DFT results

According to r2SCAN meta-GGA, an In atom (bonded to 6 O; to 5 O without the defect; 3.62 Å from the defect) at an O vacancy with one H 3.2 Å away (charge -1; as H on metal; the missing O was bonded to 4 In; the metals nearest to the vacant site are In at 1.8 Å, In at 1.8 Å, In at 2.4 Å, In at 3.8 Å and In at 3.8 Å) in amorphous indium gallium oxide with an atomic In:Ga ratio of 3:1 (remark: not checked against measurements; a learned potential made the glass; metals trap two of the electrons, and in HSE06 such forms are almost never as stable as charge +1; without the cell's charged background, about 0.2 eV higher per unit of positive charge; with the core hole its sign may differ) has an initial-state In 1s binding-energy shift (relative to its element's mean in the defect-free film) of -0.59 eV and an initial-state In 1s binding-energy shift (relative to the same atom without the defect) of -0.70 eV.

According to r2SCAN meta-GGA, an In atom (bonded to 5 O; to 6 O without the defect; 2.82 Å from the defect) at interstitial H (charge -1; as H on metal; nearest metals In at 1.8 Å, In at 2.2 Å, In at 2.8 Å, Ga at 3.6 Å and In at 3.6 Å) in amorphous In-Ga-Zn oxide (In:Ga:Zn = 3:1:1) (remark: not checked against measurements; a learned potential made the glass; the structure isn't a minimum in HSE06; usually not the lowest form at this charge; includes a lasting rearrangement of the glass; without the cell's charged background, about 0.2 eV higher per unit of positive charge; with the core hole its sign may differ) has an initial-state In 1s binding-energy shift (relative to its element's mean in the defect-free film) of 0.06 eV and an initial-state In 1s binding-energy shift (relative to the same atom without the defect) of 0.26 eV.

According to r2SCAN meta-GGA, an In atom (bonded to 5 O; to 6 O without the defect; 2.43 Å from the defect) at an O vacancy (charge 0; the missing O was bonded to 2 In, 1 Ga and 1 Zn; nearest metals Zn at 1.7 Å, Ga at 1.7 Å, In at 2.4 Å, In at 2.4 Å and Ga at 3.3 Å) in amorphous In-Ga-Zn oxide (In:Ga:Zn = 4:1:1) (remark: not checked against measurements; a learned potential made the glass; with the core hole its sign may differ) has an initial-state In 1s binding-energy shift (relative to its element's mean in the defect-free film) of 0.39 eV and an initial-state In 1s binding-energy shift (relative to the same atom without the defect) of 0.27 eV.

According to r2SCAN meta-GGA, an In atom (bonded to 6 O; 3.97 Å from the defect) at an O vacancy with one H 3.3 Å away (charge -1; as H on metal; the missing O was bonded to 3 In and 1 Zn; the metals nearest to the vacant site are In at 1.7 Å, In at 2.1 Å, In at 2.5 Å, In at 2.7 Å and Zn at 3.7 Å) in amorphous multicomponent oxide with In, Ga and Zn cations in a mole ratio of 3:1:2 (remark: not checked against measurements; a learned potential made the glass; it may ionize in a larger cell; metals trap two of the electrons, and in HSE06 such forms are almost never as stable as charge +1; without the cell's charged background, about 0.2 eV higher per unit of positive charge; with the core hole its sign may differ) has an initial-state In 1s binding-energy shift (relative to its element's mean in the defect-free film) of -0.20 eV and an initial-state In 1s binding-energy shift (relative to the same atom without the defect) of 0.03 eV.

At the r2SCAN meta-GGA level, an In atom (bonded to 6 O; 3.24 Å from the defect) at two interstitial H from a split H2 (charge 0; as one H on metal and a hydroxyl; the metals nearest to either H are In at 1.7 Å, In at 2.7 Å, In at 2.8 Å, In at 2.9 Å and In at 3.2 Å) in non-crystalline In2O3 (remark: not checked against measurements; a learned potential made the glass; includes a lasting rearrangement of the glass; with the core hole its sign may differ) shows an initial-state In 1s binding-energy shift (relative to its element's mean in the defect-free film) of 0.12 eV and an initial-state In 1s binding-energy shift (relative to the same atom without the defect) of -0.16 eV.

At the r2SCAN meta-GGA level, an In atom (bonded to 5 O; 3.35 Å from the defect) (the lower in shift of 2 such) at an O vacancy with one H 4.6 Å away (charge +1; as H on metal; the missing O was bonded to 1 In and 3 Zn; the metals nearest to the vacant site are Zn at 1.9 Å, Zn at 2.3 Å, In at 2.6 Å, Zn at 2.9 Å and Ga at 3.2 Å) in melt-quenched amorphous InGaZnO4 (quench rate 270 K/ps) (remark: not checked against measurements; a learned potential made the glass; includes a lasting rearrangement of the glass; without the cell's charged background, about 0.2 eV higher per unit of positive charge; with the core hole its sign may differ) shows an initial-state In 1s binding-energy shift (relative to its element's mean in the defect-free film) of -0.27 eV and an initial-state In 1s binding-energy shift (relative to the same atom without the defect) of -0.16 eV.

At the r2SCAN meta-GGA level, an In atom (bonded to 6 O; 2.95 Å from the defect) at interstitial H (charge +1; as a hydroxyl; nearest metals Ga at 2.4 Å, In at 2.5 Å, In at 2.8 Å, In at 2.9 Å and In at 3.0 Å) in amorphous multicomponent oxide with In, Ga and Zn cations in a mole ratio of 3:2:1 (remark: not checked against measurements; a learned potential made the glass; without the cell's charged background, about 0.2 eV higher per unit of positive charge; with the core hole its sign may differ) shows an initial-state In 1s binding-energy shift (relative to its element's mean in the defect-free film) of 0.17 eV and an initial-state In 1s binding-energy shift (relative to the same atom without the defect) of 0.16 eV.

According to r2SCAN meta-GGA, an In atom (bonded to 6 O; 3.73 Å from the defect) at an O vacancy (charge +2; the missing O was bonded to 3 In; nearest metals In at 1.8 Å, In at 2.1 Å, In at 2.5 Å, In at 3.3 Å and Ga at 3.3 Å) in amorphous indium gallium oxide with an atomic In:Ga ratio of 2:1 (remark: not checked against measurements; a learned potential made the glass; includes a lasting rearrangement of the glass; without the cell's charged background, about 0.2 eV higher per unit of positive charge; with the core hole its sign may differ) has an initial-state In 1s binding-energy shift (relative to its element's mean in the defect-free film) of 0.53 eV and an initial-state In 1s binding-energy shift (relative to the same atom without the defect) of 0.55 eV.

According to r2SCAN meta-GGA, an In atom (bonded to 6 O; 2.63 Å from the defect) at interstitial H (charge -1; as a hydroxyl; nearest metals In at 2.6 Å, In at 2.6 Å, In at 2.7 Å, Zn at 2.9 Å and In at 2.9 Å) in amorphous In-Zn oxide (In:Zn = 5:1) (remark: not checked against measurements; a learned potential made the glass; it may ionize in a larger cell; metals trap two of the electrons, and in HSE06 such forms are almost never as stable as charge +1; includes a lasting rearrangement of the glass; without the cell's charged background, about 0.2 eV higher per unit of positive charge; with the core hole its sign may differ) has an initial-state In 1s binding-energy shift (relative to its element's mean in the defect-free film) of -0.51 eV and an initial-state In 1s binding-energy shift (relative to the same atom without the defect) of 0.01 eV.

At the r2SCAN meta-GGA level, an In atom (with a share of the trapped electrons; neighbours O at 2.09, 2.14 and 2.15 Å; nearest metal Ga at 2.60 Å; 1.66 Å from the defect) at an O vacancy with one H 2.1 Å away (charge -1; as H on metal; the missing O was bonded to 3 Ga; the metals nearest to the vacant site are Ga at 1.7 Å, In at 1.7 Å, Ga at 2.7 Å, Ga at 3.3 Å and Ga at 3.4 Å) in amorphous indium gallium oxide with an atomic In:Ga ratio of 1:1 (remark: not checked against measurements; a learned potential made the glass; metals trap two of the electrons, and in HSE06 such forms are almost never as stable as charge +1; includes a lasting rearrangement of the glass; without the cell's charged background, about 0.2 eV higher per unit of positive charge; with the core hole its sign may differ) shows an initial-state In 1s binding-energy shift (relative to its element's mean in the defect-free film) of 0.62 eV and an initial-state In 1s binding-energy shift (relative to the same atom without the defect) of -0.12 eV.